Computed values

bare Ru(0001) surface, N atom (bonded to H and 2 Si) of intact adsorbed SiMe3(NHSiMe3), adsorbate coverage of 0.99 per nm²
functional: PBEsol ΔSCF on r2SCAN+rVV10 geometries
remark: not checked against measurements; at best metastable, as a reacted form is lower
core-level N 1s binding-energy shift (relative to N bonded to H and 2 Si in gaseous SiMe3(NHSiMe3), after adding the adsorbate-free surface's work function): -0.62 eV

InGaZnO4 quenched into the amorphous state at 270 K ps⁻¹, O atom (bonded to 1 In and 2 Zn at 1.87 to 2.03 Å), quenched structure 3, no defects
functional: LAK on r2SCAN geometries
remark: such values missed their lab check; a learned potential made the glass; the sign means little, as η is near 1
nuclear quadrupole coupling constant C_Q of ¹⁷O: 3.74 MHz

layered hexagonal phase of GaN with a scandium cation fraction of 41.7%, constrained to stay flat, +3% biaxial strain relative to the wurtzite phase's (0001) plane, one Ga28Sc20N48 SQS cell
functional: r2SCAN+rVV10
volume per cation: 23.46 Å^3
c/a lattice parameter ratio: 1.339
average biaxial film stress σ_f (compressive negative): -6.0 GPa

Si–Ge bond cleavage in SiH2(GeH3)-GeH3 (a cluster model of SiGe) by HCl in aqueous solution, direct mechanism with no adduct intermediate, 3 additional explicit waters, preformed etchant complex at 1 mol/L
functional: ωB97M-V/SMD//B3LYP-D4
remark: this method missed its lab check
ΔG(separated reactants → reactant complex) at 25 °C: 31.9 kJ/mol
free energy at 25 °C of the bond-cleaved intermediate with a new group on the centre, relative to the isolated reactants: 107.5 kJ/mol
product-complex free energy at 25 °C, referenced to the free reactants: -19.1 kJ/mol

amorphous 10:1:1 indium-gallium-zinc oxide, O atom (bonded to 3 In; 2.63 Å from the defect) at interstitial H (charge -1; as H on metal; nearest metals In at 1.8 Å, In at 2.1 Å, In at 2.8 Å, In at 2.8 Å and In at 2.8 Å)
functional: r2SCAN
remark: such values missed their lab check; a learned potential made the glass; usually not the lowest form at this charge; the sign means little, as η is near 1
nuclear quadrupole coupling constant C_Q of ¹⁷O: -4.59 MHz
η (EFG): 0.98

amorphous 2:1:2 indium-gallium-zinc oxide, O atom (bonded to 2 In and 2 Zn; to 2 In and 1 Zn without the defect; 2.98 Å from the defect) at an O vacancy holding one H (charge -1; as H on metal; the missing O was bonded to 1 In, 1 Ga and 2 Zn; nearest metals Ga at 1.5 Å, In at 1.9 Å, Zn at 2.2 Å, In at 3.0 Å and In at 3.6 Å)
functional: r2SCAN
remark: not checked against measurements; a learned potential made the glass; metals trap two of the electrons, and in HSE06 such forms are almost never as stable as charge +1; without the cell's charged background, about 0.2 eV higher per unit of positive charge; with the core hole its sign may differ
initial-state contribution to the O 1s binding energy shift from the average over O atoms in the defect-free film: -0.71 eV
initial-state contribution to the O 1s binding energy shift, referenced to the same atom with no defect present: -0.12 eV

aqueous half-reaction [CrO3F2]²⁻ + H2O + 3 H⁺ + 3 e⁻ ⇌ [CrF2(OH)3(H2O)]²⁻
functional: r2SCAN-D4/SMD//B3LYP-D4 with 12 explicit outer waters
remark: the method's mean absolute error on like measurements is 0.30 V
standard reduction potential vs. SHE: 1.00 V

bare AlN(10-10), surface Al atom (bonded to 3 N, and to N of the adsorbate; 0.1 Å below the adsorbate-free surface's top heavy atom) beside intact adsorbed N2, coverage 1.08 per nm²
functional: PBEsol ΔSCF on r2SCAN+rVV10 geometries
remark: its lab check passed, but had no case like this
ΔBE(Al 2p3/2) vs. the substrate peak: 0.81 eV

bare Mo(110), C atom (bonded to 3 H and N; one of 3 alike) of intact adsorbed NMe3, coverage 0.89 per nm²
functional: PBEsol ΔSCF on r2SCAN+rVV10 geometries
remark: not checked against measurements
core-level C 1s binding-energy shift (relative to C bonded to 3 H and N in gaseous NMe3, after adding the adsorbate-free surface's work function): -0.85 eV

TiSi2 (Fddd), V_Si–Cl complex
functional: PBEsol on rescaled r2SCAN geometries
remark: not checked against measurements
common logarithm of the vacancy content per matrix atom that puts half of the Cl in Cl–vacancy complexes at 100 °C: -72.7
common logarithm of the vacancy content per matrix atom that puts half of the Cl in Cl–vacancy complexes at 400 °C: -40.3
common logarithm of the vacancy content per matrix atom that puts half of the Cl in Cl–vacancy complexes at 800 °C: -25.3

surface decomposition of CHNH* to HCN* + H* on the Si termination of tetragonal-phase MoSi2(112)
functional: r2SCAN+rVV10//rev-vdW-DF2
remark: the same calculation in rev-vdW-DF2 missed its lab check
forward barrier E_a,fwd, referenced to the adsorbed reactant: 1.09 eV

isolated Ag atom on substrate-free 1H-MoSe2 single layer with two side-by-side through-thickness Se divacancies
functional: HSE06+rVV10 on r2SCAN+rVV10 geometries
remark: the same calculation in r2SCAN+rVV10 missed its lab check
binding strength at the deepest site, measured from the isolated atom (positive if bound): 2.51 eV
transition-state energy for penetration relative to the free atom: -1.53 eV
lowest-energy-site energy with respect to an adatom on the pristine monolayer: -1.77 eV
transition-state energy for passing through the sheet, relative to an adatom on the pristine sheet: -0.79 eV

hydroxylated m-ZrO2(-111) surface (4.5 bridging OH/nm²), reaction O-H* + Zr(NMe2)4 → O-Zr(NMe2)3* + HNMe2 (Zr(NMe2)4 = tetrakis(dimethylamido)zirconium) at a full inhibitor layer of acetic acid (bound by AcOH + OH* → C2H3O2* + H2O; 4.5 per nm²), less one molecule per cell,, in-plane cell area 1.33 nm², pressure of the gas 10 Pa
functional: transition-state theory on r2SCAN+rVV10
remark: not checked against measurements; an unconfirmed saddle; with estimated vibrations
Arrhenius activation energy for reaction from the adsorbed state (250 °C): 0.02 eV
log10 of the pre-exponential factor for the reaction from the adsorbed state in s⁻¹ at 250 °C: 13.1
log10 of the rate constant from the adsorbed state in s⁻¹ at 250 °C: 12.9
log10 of the rate constant of the reverse reaction in s⁻¹ at 250 °C: 11.4
log10 of the reactive sticking coefficient at 250 °C: 0.0

gas-phase reaction PdCp(allyl) + H2O → PdCp(OH) + propene
functional: transition-state theory on CCSD(T)//PBE0-D3(BJ)
remark: not checked against measurements; the saddle lies below the separated products; a ground state's spin is unsure; the products need a change of spin; the barrier from the reactants' complex may be much higher
base-10 logarithm of the per-molecule reaction rate in s⁻¹ at 200 °C and p(co-reactant) = 100 Pa: -10.5
base-10 logarithm of the per-molecule reaction rate in s⁻¹ at 300 °C and p(co-reactant) = 100 Pa: -8.3
base-10 logarithm of the per-molecule reaction rate in s⁻¹ at 400 °C and p(co-reactant) = 100 Pa: -6.7

cluster of 5 Co atoms on the bare GaN(10-10) surface, lowest-energy structure found, unreacted with the surface
functional: r2SCAN+rVV10
remark: this method missed its lab check; its magnetic state differs between methods
per-atom dissociation energy of the supported cluster into isolated adatoms: 0.74 eV
energy to remove one atom from the cluster as an isolated adatom: 1.16 eV
energy released per atom on forming the adsorbed cluster from free gas-phase atoms (positive if exothermic): 3.54 eV
fragmentation energy into adsorbed clusters of 3 and 2 atoms: 1.12 eV

low quartz (SiO2), P-for-Si substitution, charge +1, C2 symmetry, atom: the defect's P, with 4 O as neighbours
functional: r2SCAN
Einstein frequency along the stiffest axis (all other atoms fixed): 780 cm⁻¹
ν̃_E (intermediate-stiffness axis, all other atoms fixed): 759 cm⁻¹
lowest principal Einstein frequency of the atom with the rest of the lattice held fixed: 751 cm⁻¹